{"formula": "rhombohedral strontium chromium rhenium oxide Sr₄CrRe₂O₁₂", "sg": "R-3m", "xc": "r2SCAN+U", "plasma energy ħω_p [eV]": 1.21, "rms electron group velocity at EF [×10⁵ m/s]": 1.91, "resistivity–mean free path product (ρλ) [×10⁻¹⁶ Ω m²]": 67.4, "lowest Drude plasma frequency [eV]": 0.83, "Drude plasma energy (maximum over directions) [eV]": 1.36, "resistivity–mean free path product along the best axis [×10⁻¹⁶ Ω m²]": 55.0}
{"formula": "monoclinic intermetallic CaPt₂Sn₂", "sg": "P2₁/m", "xc": "r²SCAN", "450 nm reflectance [%]": 52, "550 nm reflectance [%]": 64, "633 nm reflectance [%]": 68, "650 nm reflectance [%]": 68}
{"formula": "tetragonal Rb₂SrI₂Cl₂", "sg": "I4/mmm", "xc": "r2SCAN+rVV10 shifted to the HSE06 gap", "n(E ⊥ c) at 589 nm": 1.72, "refractive index n in the crystallographic c direction at λ = 589 nm": 1.75}
{"formula": "orthorhombic intermetallic Pd₆Cu₅Sn", "sg": "Cmmm", "case": "119Sn Mössbauer spectroscopy", "xc": "r²SCAN", "Sn isomer shift relative to CaSnO₃ or SnO₂ [mm/s]": 1.45, "quadrupole splitting (QS) at the Sn site [mm/s]": 0.03}
{"formula": "monoclinic ordered CuGaTe₁.₅S₀.₅", "sg": "C2", "xc": "r2SCAN+rVV10", "CBM effective mass [m0]": 0.13}
{"formula": "orthorhombic intermetallic La₂CuAg", "sg": "Pmn2₁", "xc": "r²SCAN", "plasma energy ħω_p [eV]": 2.27, "rms electron group velocity at EF [×10⁵ m/s]": 3.28, "resistivity–mean free path product (ρλ) [×10⁻¹⁶ Ω m²]": 34.7, "lowest Drude plasma frequency [eV]": 1.85, "Drude plasma energy (maximum over directions) [eV]": 2.74, "resistivity–mean free path product along the best axis [×10⁻¹⁶ Ω m²]": 26.3}
{"formula": "triclinic (C₈H₁₄N₂)Br₂", "sg": "P-1", "xc": "r2SCAN+rVV10", "modulus of the bromine nuclear quadrupole coupling e²Qq/h [MHz]": 41.9, "highest-frequency Br NQR line [MHz]": 21.2}
{"formula": "monoclinic Na₂Y₂O(BO₃)₂", "sg": "P2₁/c", "xc": "r²SCAN", "avg. Bader charge (Na) [e]": 0.88, "avg. Bader charge (Y) [e]": 2.26, "avg. Bader charge (B) [e]": 2.39, "avg. Bader charge (O) [e]": -1.58}
{"formula": "orthorhombic PbBiCu₄FeS₆", "sg": "Pmc2₁", "xc": "r²SCAN", "hole mass along the a-axis [m0]": 1.1, "effective mass of holes in the b direction [m0]": 2.6, "hole effective mass along the c axis [m0]": 2.7}
{"formula": "tetragonal magnesium iron titanium oxide MgFeTiO₄", "sg": "P4₁", "xc": "r2SCAN+U", "net spin moment [μB/atom]": 0.57}
{"formula": "orthorhombic CsMoO₂Cl₃", "sg": "Imma", "xc": "r2SCAN+rVV10", "formation energy [eV atom⁻¹]": -1.80}
{"formula": "monoclinic strontium gold germanide SrAu₃Ge₂", "sg": "C2/m", "xc": "r²SCAN", "avg. Bader charge (Sr) [e]": 1.45, "avg. Bader charge (Au) [e]": -0.57, "avg. Bader charge (Ge) [e]": 0.13}
{"formula": "monoclinic cesium nickel scandium sulfide CsNiScS₃", "sg": "P2₁/m", "xc": "r2SCAN+rVV10", "occupied S 3p band centre relative to EF [eV]": -2.77}
{"formula": "Sc6Te3Se2S", "sg": "C2/m", "xc": "r²SCAN", "formation energy [eV atom⁻¹]": -1.62}
{"formula": "K2AgIrBr6", "sg": "R-3", "xc": "r2SCAN+rVV10", "principal EFG component Vzz at the K site [×10²¹ V/m²]": 0.86, "asymmetry parameter of the electric field gradient at K": 0.00, "modulus of the potassium nuclear quadrupole coupling e²Qq/h [MHz]": 1.26, "highest-frequency K NQR line [MHz]": 0.630, "principal EFG component Vzz at the Ag site [×10²¹ V/m²]": 0.95, "asymmetry parameter of the electric field gradient at Ag": 0.00}
{"formula": "orthorhombic CaCo₂SiC", "sg": "Cmcm", "xc": "r²SCAN", "absorption cross section per unit volume of a small sphere in water from 400 to 700 nm [μm²/μm³]": 14, "absorption cross section per unit volume of a small sphere in water from 700 to 1350 nm [μm²/μm³]": 6.3}